DFT results

orthorhombic ScBeCsTe₃ [No. 63] by r2SCAN+rVV10 => hole mass (along a) 0.15 m_e, hole mass (along c) 0.90 m_e, hole mass (along b) 3.8 m_e